1. Ag2CuGeS4 (I-4, tetragonal): HSE12s average DOS within approximately ±0.2 eV of the Fermi level 0.687 states/eV per atom